Task: estimate the PBEsol result for Ta6FeAlGa (space group #174) (remark: doubtful: the cell and its end members may not have kept one structure).
Answer: mixing energy relative to Ta6FeAl2 and Ta6FeGa2 in the P-62m structure -0.033 meV atom⁻¹